At the hybrid DFT (HSE06) level, RbScTiO4 (I4mm) shows a computed direct band gap of 3.866 eV.

Measurements on SiO2 (P3121) find a bulk modulus of 39 GPa (quartz, 298 K). At the rigid-ion Morse (force field) level, alpha-quartz SiO2 (P3_121) shows a bulk modulus B0 of 38 GPa.